DFT results

formula; space group; theory; result
tetragonal Ca2Ni7InP3; I-4m2, tetragonal; DFT-r2SCAN; "Ni 3d orbital occupancy per atom 8.9; centroid of the occupied Ni 3d PDOS (E_F = 0) -1.92 eV; In 5s orbital occupancy per atom 1.3; centroid of the occupied In 5s PDOS (E_F = 0) -6.88 eV; In 5p orbital occupancy per atom 2.6; centroid of the occupied In 5p PDOS (E_F = 0) -3.84 eV"
orthorhombic NpIBr3; Pmma, orthorhombic; r2SCAN+rVV10; conduction-band effective mass along b 5.7 m0
Rb6LuS4; P63mc; r2SCAN+rVV10; DOS at E_F 0.11 per eV per atom
HgSbI3; R-3; r2SCAN+rVV10; ΔE_f -0.20 eV/atom
monoclinic Ag3BiCd2O6; C2/m, monoclinic; DFT-r2SCAN; "44 component of the elastic stiffness tensor in Voigt notation 4.7 GPa; 55 component of the elastic stiffness tensor in Voigt notation 6.5 GPa; 66 component of the elastic stiffness tensor in Voigt notation 32.3 GPa; 15 component of the elastic stiffness tensor in Voigt notation -2.1 GPa; 25 component of the elastic stiffness tensor in Voigt notation -0.4 GPa; 35 component of the elastic stiffness tensor in Voigt notation -5.8 GPa"
tetragonal Rh4Zn; I4/m, tetragonal; DFT-r2SCAN; "unscreened plasma frequency 3.18 eV; root-mean-square Fermi velocity 2.46 ×10⁵ m/s; figure of merit ρ_0λ 13.6 ×10⁻¹⁶ Ω m²; smallest intraband plasma frequency 3.12 eV; maximum plasma frequency 3.31 eV; best-axis ρλ 12.5 ×10⁻¹⁶ Ω m²"
orthorhombic Ag2MnGeSe4; Pmn21, orthorhombic; r2SCAN+rVV10; mean atomic volume 25.0 Å3/atom
Ti5In4; I4/mmm; DFT-r2SCAN; "11 component of the elastic stiffness tensor in Voigt notation 118 GPa; 12 component of the elastic stiffness tensor in Voigt notation 88.8 GPa; 13 component of the elastic stiffness tensor in Voigt notation 84.8 GPa; 33 component of the elastic stiffness tensor in Voigt notation 123 GPa; 44 component of the elastic stiffness tensor in Voigt notation 65.0 GPa; 66 component of the elastic stiffness tensor in Voigt notation 89.7 GPa"
orthorhombic FrAlCl4; Pnma, orthorhombic; r2SCAN+rVV10; "mean Bader charge on francium atoms 0.91 e; mean Bader charge on aluminum atoms 2.46 e; mean Bader charge on chlorine atoms -0.84 e"
Sc2OBr2; C2/m; r2SCAN+rVV10; ΔE_f -2.38 eV/atom
tetragonal Ba2Pt4ZnSb3; P-4m2, tetragonal; DFT-r2SCAN; bandgap calculated with spin–orbit coupling (SOC) 0.00 eV
monoclinic CdC6O4Cl2·3H2O; C2/c, monoclinic; r2SCAN+rVV10; "electric field gradient V_zz at Cd 8.84 ×10²¹ V/m²; EFG asymmetry parameter η at the Cd site 0.13; electric field gradient V_zz at Cl 35.8 ×10²¹ V/m²; EFG asymmetry parameter η at the Cl site 0.15; absolute value of the nuclear quadrupole coupling constant of chlorine 70.8 MHz; highest pure quadrupole resonance frequency of chlorine 35.5 MHz"